DFT results

Within r²SCAN, the (131) surface of Fe3Al2Si4 (space group Cmcm) (no spin) is found to have a work function of 4.40 eV.
A (013)-oriented surface of vanadium indium carbide V₅InC₂ (space group Immm, No. 71) was studied in r²SCAN, where its work function equals 3.88 eV.
Within r²SCAN, a (110)-oriented surface of CsCl-type HfOs is found to have a work function of 4.54 eV.
Within r²SCAN, the (210) surface of ScCo2Ge (space group Fm-3m) is found to have a work function of 3.80 eV.
A (331)-oriented surface of intermetallic Ta₂CrRe (space group Fm3̄m, No. 225) was studied in r²SCAN, where its work function equals 4.28 eV.
Within r²SCAN, a (210)-oriented surface of zirconium cobalt germanide ZrCoGe (space group Pnma, No. 62) is found to have a work function of 4.17 eV.
A (114)-oriented surface of intermetallic Dy₅Zn₃ (space group I4/mcm, No. 140) was studied in r²SCAN, where its work function equals 3.30 eV.
The (110) surface of Zr3NbO (space group Pm-3m) was studied in r²SCAN, where its work function equals 3.08 eV.